DFT results

| compound | space group | system | theory | energy of formation [eV per atom] | experiment |
|---|---|---|---|---|---|
| Sn2GeAs4 | C2/m | without spin polarization | r2SCAN+rVV10 | -0.02 | - |
| Mo3Al4B2 | P-3m1 | - | DFT-r2SCAN | -0.22 | - |
| BaAu2GeS4 | Pban | - | DFT-r2SCAN | -0.85 | - |
| KCuS | P63/mmc | - | r2SCAN+rVV10 | -0.84 | - |
| CaCd7Al8As8S8 | R3m | - | r2SCAN+rVV10 | -0.79 | - |
| Pt3Si | Cmcm | - | DFT-r2SCAN | -0.60 | Pt3Si (phase not stated): formation enthalpy -211 kJ/mol (298 K) |
| In2B3 | P21/m | - | DFT-r2SCAN | 0.05 | - |
| Rb2CrCl5·H2O | Pnma | - | r2SCAN+U | -1.69 | - |
| CuZnO2 | C2/m | - | r2SCAN+U | -1.18 | - |
| Mg2Mn3Si | C2 | - | DFT-r2SCAN | -0.10 | - |
| CdInSbTe | R3m | - | r2SCAN+rVV10 | -0.23 | - |
| ZnFeOCl3 | P21 | - | r2SCAN+U+rVV10 | -1.30 | - |
| Ag2InAlO4 | Pnnm | - | DFT-r2SCAN | -1.67 | - |
| Cu4VO4 | C2/m | - | r2SCAN+U | -1.06 | - |
| Hf4CrFeAl6 | P-3m1 | - | DFT-r2SCAN | -0.44 | - |
| Y2MnNi | Pmc21 | - | DFT-r2SCAN | -0.18 | - |